| Compound | System | Theory | Remark | Result |
|---|---|---|---|---|
| freestanding HfO<sub>2</sub> membrane with (001) faces and 6 cation layers, derived from the polar oIII polymorph (Pca2_1) | polar axis c, at -1.5% biaxial strain, bare, faces named by its polarization as cut | r2SCAN+rVV10 | not checked against measurements; the film left that phase as it relaxed, and what it became depends on the search | average bond length in cation layer 1 from the positive polar surface 2.042 Å; average bond length in cation layer 2 from the positive polar surface 2.099 Å; average bond length in cation layer 3 from the positive polar surface 2.106 Å; average bond length in cation layer 4 from the positive polar surface 2.106 Å; average bond length in cation layer 5 from the positive polar surface 2.099 Å; average bond length in cation layer 6 from the positive polar surface 2.042 Å |
| freestanding (101)-oriented tetragonal Hf<sub>0.5</sub>Zr<sub>0.5</sub>O<sub>2</sub> (P42/nmc) thin film with a thickness of 5 cation layers | indexed on a 3.6 × 3.6 × 5.2 Å cell, Hf and Zr in alternate planes, with 1 NH3 taken up on each face per 45 Å² cell | r2SCAN+rVV10 | not checked against measurements; it may have no barrier to the lower form; sensitive to the arrangement of H; only metastable | mean cation–anion bond length in cation layer 1 (numbered from the higher-vacuum-level side) 2.129 Å; mean cation–anion bond length in cation layer 2 (numbered from the higher-vacuum-level side) 2.139 Å; mean cation–anion bond length in cation layer 3 (numbered from the higher-vacuum-level side) 2.150 Å; mean cation–anion bond length in cation layer 4 (numbered from the higher-vacuum-level side) 2.148 Å; mean cation–anion bond length in cation layer 5 (numbered from the higher-vacuum-level side) 2.140 Å |
| freestanding (001)-oriented tetragonal ZrO<sub>2</sub> (P42/nmc) thin film with a thickness of 6 cation layers | indexed on a 3.6 × 3.6 × 5.2 Å cell, with 1 × (O replaced by 2 Cl) on each face per 26 Å² cell | r2SCAN+rVV10 | not checked against measurements; it may have no barrier to the lower form; only metastable | average bond distance in metal layer 1 counting inward from the surface (mean of top and bottom) 2.188 Å; average bond distance in metal layer 2 counting inward from the surface (mean of top and bottom) 2.163 Å; average bond distance in metal layer 3 counting inward from the surface (mean of top and bottom) 2.166 Å |